Computed values

Within WC, LaBi₂FeO₆ (R3) (at a pressure of 20 GPa) is found to have a net magnetic moment of 0.5 μB per atom.
ZrSi₄C₅ (Imm2) was studied in PET-MAD-S 1.6 (machine-learned potential), where its bulk modulus equals 193 GPa.
Cd₂ZnS₂Se (I-4m2) (+1% biaxial strain in (001), no Poisson relaxation) was studied in PET-OMat-S (machine-learned potential), where its lowest optical phonon at the zone centre (negative if imaginary) equals 46.29 cm⁻¹.
Within GGA-PBEsol, Cs2SnGeBr6 (P4/mmm) (+0.75% shear strain between [100] and [001]) is found to have a mean distance to the nearest neighbour of 3.013 Å, a shortest distance from Sn to its first shell of neighbours of 2.819 Å and a longest distance from Sn to its first shell of neighbours of 2.898 Å.